diamond cubic Si [Fd-3m], Al on Si's site next to Al on Si's site, charge -1, spin 1/2, about D3d symmetry, nucleus: Si with 4 Si at 2.35 to 2.36 Å, 3.74 Å from the atom with the most spin, mean of 6 alike; r2SCAN on HSE06 geometries; atomic spin population (Voronoi partitioning) 0.027 electrons
monoclinic hafnium(IV) oxide [P2₁/c], Al_Hf-F_O, charge +1, spin 1/2, on the O site with 3 Hf at a mean 2.08 Å, about C1 symmetry, nucleus: Hf with 7 O at 2.02 to 2.28 Å, 2.12 Å from the atom with the most spin; DD-PBE0 on HSE06 geometries (remark: a lower, rearranged state exists); atomic spin population (Voronoi partitioning) -0.014 electrons